First-principles data

O2 Si1 (I-43m) was studied in r2SCAN meta-GGA, where its net spin moment equals 0.0 μB/atom. Within r2SCAN meta-GGA, Ge3 Mo1 Zr4 (P-31m) is found to have a net spin moment of 0.0 μB/atom. PbNiO2 (C2/c) was studied in r2SCAN+U, where its net spin moment equals 0.0 μB/atom. Bi5 Ca1 (P-3m1) was studied in r2SCAN meta-GGA, where its net spin moment equals 0.0 μB/atom. Al1 Na1 Sb4 (Pnma) was studied in r2SCAN+rVV10, where its net spin moment equals 0.0 μB/atom. Li12 N12 U3 W1 (Im-3m) was studied in r2SCAN meta-GGA, where its net spin moment equals 0.0 μB/atom. Within r2SCAN meta-GGA, NaPaRu8P24 (Pm-3) is found to have a net spin moment of 0.0 μB/atom. Cu2Ag6Zn3Si2 (Cmmm) was studied in r2SCAN meta-GGA, where its net spin moment equals 0.0 μB/atom.